First-principles data

Ti3TaCoAl5 (P4mm, no. 99) by EAM (force field) (remark: doubtful: it relaxed to a cell whose proportions differ from the given one's by over 8%; without LO-TO splitting) -> top optical phonon 290 cm-1
Ti6CO2 (Pnnm) by GGA-PBEsol (remark: without LO-TO splitting) -> top optical phonon 686 cm-1
Bi2Sb4S3Te6 (Cm) by PET-OMat-S+D3(BJ) (machine-learned potential) (remark: without LO-TO splitting) -> top optical phonon 226 cm-1
ZnIn8 (I4/mmm, no. 139) by GGA-PBEsol (remark: without LO-TO splitting) -> top optical phonon 113 cm-1
La2ScZn (P4mm) by GGA-PBEsol (remark: without LO-TO splitting) -> top optical phonon 178 cm-1
KClF6 (R-3, no. 148) by GGA-PBEsol (remark: without LO-TO splitting) -> top optical phonon 580 cm-1
CaAlSi (I4_1md, no. 109) by GGA-PBEsol (remark: without LO-TO splitting) -> top optical phonon 437 cm-1
CuAsSe2 (Pna2_1, no. 33) by GGA-PBEsol (remark: without LO-TO splitting) -> top optical phonon 232 cm-1
Li2TeCl6 (P-31m, no. 162) by rVV10 (remark: without LO-TO splitting) -> top optical phonon 304 cm-1
Ti2Zn5Si (Pbam) by MACE-MPA-0 (machine-learned potential) (remark: without LO-TO splitting) -> top optical phonon 337 cm-1
Sc6Zn5Sn (Cmmm, no. 65) by PET-MAD-S 1.6 (machine-learned potential) (remark: without LO-TO splitting) -> top optical phonon 244 cm-1
Ta4W3 (Cm, no. 8) by PET-OMAD-S (machine-learned potential) (remark: without LO-TO splitting) -> top optical phonon 192 cm-1
Mg4Ag5Bi (P4/mmm, no. 123) by GGA-PBEsol (remark: without LO-TO splitting) -> top optical phonon 258 cm-1
Cr2Hf2C3 (C2/m, no. 12) by GGA-PBEsol (remark: without LO-TO splitting) -> top optical phonon 751 cm-1
Cs3H2F (Immm, no. 71) by GGA-PBEsol (remark: without LO-TO splitting) -> top optical phonon 614 cm-1
Ba2PdGe (R3m) by GGA-PBEsol (remark: without LO-TO splitting) -> top optical phonon 182 cm-1
Fe3Ni4 (Immm, no. 71) by PET-OMat-S (machine-learned potential) (remark: without LO-TO splitting) -> top optical phonon 277 cm-1
IrSF (P3m1, no. 156) by SevenNet-l3i5+D3(BJ) (machine-learned potential) (remark: without LO-TO splitting) -> top optical phonon 429 cm-1
CaIr2GaSi (P4/nmm, no. 129) by PET-MAD-S 1.6 (machine-learned potential) (remark: without LO-TO splitting) -> top optical phonon 426 cm-1
Cu2MoSe4 (I-42m, no. 121) by rVV10 (remark: without LO-TO splitting) -> top optical phonon 314 cm-1
SrNiSi2 (R-3m, no. 166) by MACE-MPA-0 (machine-learned potential) (remark: without LO-TO splitting) -> top optical phonon 320 cm-1
SnHgS2 (P-3m1, no. 164) by GGA-PBEsol (remark: without LO-TO splitting) -> top optical phonon 339 cm-1
Pd7Ag6 (R-3m, no. 166) by PET-MAD-S 1.6 (machine-learned potential) (remark: without LO-TO splitting) -> top optical phonon 296 cm-1
Mo2CrRuN4 (P3m1, no. 156) by GGA-PBEsol (remark: without LO-TO splitting) -> top optical phonon 640 cm-1